With Boltzmann equation in PET-MAD, on a structure that the potential relaxed and DFT didn't, we obtain for Hg2PbGeP4 (I-4) (temperature: 300) a relative coherence contribution to the lattice thermal conductivity at 300 K (BTE, machine-learned potential) of 2.09 %, a proportion of heat-carrying phonon scattering due to 4-phonon interactions at 300 K (Peierls-Boltzmann equation, machine-learning force field) of 17.2 %, a phonon MFP at 50% of cumulative κ_L at 300 K from the Boltzmann transport equation with an MLIP of 118.1 nm, a lattice thermal conductivity along the a axis at 300 K from the Boltzmann transport equation with a machine learning interatomic potential of 2.92 W/m-K, a lattice thermal conductivity along the b axis at 300 K from the Boltzmann transport equation with a machine-learning potential of 2.92 W/m-K and a κ_L along c at 300 K (MLIP-BTE) of 2.56 W/m-K.